DFT results

Br₅ITl₂V (#44) by r2SCAN+U+rVV10 => formation energy -0.83 eV/atom
Al₂ClIS₂ (#8) by r2SCAN+rVV10 => formation energy -1.24 eV/atom